bixbyite In2O3 (space group Ia-3), Mg on In's site next to N on O's site, charge +1, spin 1/2, on the In site with 6 O at a mean 2.19 Å, about C1 symmetry, nucleus: In with 5 O at 2.08 to 2.20 Å, 3.06 Å from the atom with the most spin
functional: HSE06
remark: the isotropic part lacks core polarization
¹¹⁵In isotropic hyperfine constant: -22.3 MHz
anisotropic ¹¹⁵In hyperfine interaction constant b (A∥ = a + 2b): 1.34 MHz